We ran r²SCAN on orthorhombic CaBeC2O6(110) (C222_1, No. 20) and found that its E_surf is 0.71 J/m^2. When the (100) surface of K2BaSnTe4 (I-42m) is calculated with r2SCAN+rVV10, the E_surf is 0.34 J/m^2. We ran r²SCAN on the (11-20) surface of Ba2Sr2MnFeTaWO12 (R3) and found that its E_surf is 1.11 J/m^2. We ran r²SCAN on tetragonal Be4CaCN2(001) (P4/mmm, No. 123) and found that its E_surf is 1.27 J/m^2. We ran r²SCAN on cubic Tc2NaKO6(110) (Fm-3m, No. 225) and found that its E_surf is 0.87 J/m^2. When the (106) surface of MoC (P42mc) is calculated with r²SCAN, the E_surf is 3.45 J/m^2. When tetragonal CoZnSe2(101) (P-4m2, No. 115) is calculated with r2SCAN+rVV10 (remark: may be polar), the E_surf is 0.78 J/m^2. We ran r²SCAN on orthorhombic Ni5SrP3(113) (Cmcm, No. 63) (spin-paired calculation) and found that its E_surf is 1.32 J/m^2. When the (11-1) surface of Sr2AlGeRu2O10 (P2/c) is calculated with r²SCAN, the E_surf is 1.20 J/m^2. We ran r²SCAN on tetragonal CoFe3Lu2Si4(001) (P4/nmm, No. 129) and found that its E_surf is 1.99 J/m^2. We ran r²SCAN on orthorhombic VNa7O6(100) (Pna2_1, No. 33) (remark: perhaps lowered by a distortion) and found that its E_surf is 0.43 J/m^2. When tetragonal PtPdCo6(102) (P4/mmm, No. 123) is calculated with r²SCAN, the E_surf is 2.19 J/m^2. When monoclinic TiBaCs2S5(001) (P2_1, No. 4) is calculated with r2SCAN+rVV10, the E_surf is 0.22 J/m^2. When orthorhombic InPtY(210) (Pnma, No. 62) is calculated with r²SCAN, the E_surf is 1.02 J/m^2. When tetragonal InCdPd2Co2Sc2(113) (P4mm, No. 99) is calculated with r²SCAN, the E_surf is 1.59 J/m^2. We ran PBEsol on tetragonal InCoPd2(100) (I4/mmm, No. 139) and found that its E_surf is 1.35 J/m^2. We ran r²SCAN on cubic Cr4AlLiS8(310) (F-43m, No. 216) (remark: may be polar) and found that its E_surf is 0.77 J/m^2. We ran r2SCAN+rVV10 on cubic RuCoFeSi(110) (F-43m, No. 216) and found that its E_surf is 2.62 J/m^2. When rhombohedral CoNi3O4(11-3) (R-3m, No. 166) is calculated with r²SCAN, the E_surf is 1.09 J/m^2. We ran r²SCAN on monoclinic Ba2NaB17C(221) (Cm, No. 8) (remark: may be polar) and found that its E_surf is 1.84 J/m^2. We ran r²SCAN on rhombohedral Fe8Si(11-20) (R-3, No. 148) and found that its E_surf is 2.55 J/m^2. When the (4-1-32) surface of S (R-3) is calculated with r2SCAN+D4, the E_surf is 0.15 J/m^2. When monoclinic Al2CoMn5Ta4(001) (C2/m, No. 12) is calculated with r²SCAN, the E_surf is 2.54 J/m^2. We ran r2SCAN+rVV10 on the (11-20) surface of Hg3CdO4 (R-3m) and found that its E_surf is 0.58 J/m^2. We ran r²SCAN on orthorhombic ThBiAcO6(013) (Imm2, No. 44) and found that its E_surf is 0.35 J/m^2. We ran r²SCAN on cubic Fe3GeH(211) (Pm-3m, No. 221) and found that its E_surf is 1.46 J/m^2. We ran r²SCAN on the (100) surface of Fe3Al (Pm-3n) and found that its E_surf is 2.18 J/m^2. When the (100) surface of Cu5In3 (Pmm2) is calculated with r²SCAN, the E_surf is 0.90 J/m^2. We ran r2SCAN+rVV10 on cubic HfNaRbTeO6(210) (F-43m, No. 216) (remark: may be polar) and found that its E_surf is 1.59 J/m^2. We ran r²SCAN on cubic ZrBaF6(100) (Fm-3m, No. 225) and found that its E_surf is 0.24 J/m^2. We ran r2SCAN+rVV10 on rhombohedral Al7Te10(12-32) (R32, No. 155) (remark: perhaps lowered by a distortion) and found that its E_surf is 0.50 J/m^2. When the (110) surface of zinc-blende InAs (F-43m) is calculated with r2SCAN+rVV10, the E_surf is 0.69 J/m^2. Measurements on it find a surface energy of 0.43 J/m² (single crystal, (110) face, indentation).